LiPm$_{2}$IrO$_{6}$ [#14] by r²SCAN → Ir spin moment magnitude (with SOC, without 4f moments) 0.71 Bohr magnetons
Tl2SiS3 [C2/m] by r2SCAN+rVV10 → atomic volume 26.0 Å^3/atom
Zr$_{2}$TiS$_{4}$ [#12] by r²SCAN → average Zr Bader charge 1.86 e, average Ti Bader charge 1.53 e, average S Bader charge -1.31 e
LaY2Si4 [Immm] by r²SCAN → color coordinate L* 75, a* coordinate in CIELAB color space 1, b* value 9, C* (CIELAB color) 9
LiCdAsS4 [I-4] by r2SCAN+rVV10 → average Li Bader charge 0.88 e, average Cd Bader charge 0.96 e, average As Bader charge 1.22 e, average S Bader charge -0.77 e
K$_{4}$CuMg$_{3}$F$_{12}$ [#229] by r²SCAN → saturation magnetisation μ_0M_s 0.046 T
Zr$_{2}$TiTe$_{6}$ [#12] by HSE → calculated E$_{g}$^SOC 0.00 eV
NaLaOsO$_{6}$ [#149] by r²SCAN → binding energy per atom relative to free atoms (SOC included) 5.22 eV atom⁻¹